According to r2SCAN, the V_Al–I complex in NiAl (Pm3̄m, cubic) (I coordinated by 8 Ni and 6 Al) (remark: not checked against measurements; the lowest interstitial has a host atom off its site, which may take a high barrier to reach; the small cell strains the interstitial, raising its energy; the lone vacancy reconstructs, with one Ni atom moved from its own site to a site of Al) has an interstitial I–vacancy binding energy without zero-point correction (positive = attractive) of 7.02 eV and an interstitial I–vacancy binding energy including zero-point energy (positive = attractive) of 7.02 eV.